Simulation summary

FeGaRuO$_{6}$ [P-31c] by r2SCAN+U => Fe 3d projected DOS at the Fermi level (states/eV per Fe atom) 0.061, Ga 4s projected DOS at the Fermi level (states/eV per Ga atom) 0.011, Ga 4p projected DOS at the Fermi level (states/eV per Ga atom) 0.012, Ru 4d projected DOS at the Fermi level (states/eV per Ru atom) 0.68, O 2p projected DOS at the Fermi level (states/eV per O atom) 0.23
Y$_{2}$Fe$_{3}$Si [P6$_{3}$/mmc] by r²SCAN => first-neighbor distance r(Fe–Fe) 2.56 Å, d$_{NN}$(Fe–Si) 2.61 Å, d$_{NN}$(Y–Fe) 3.03 Å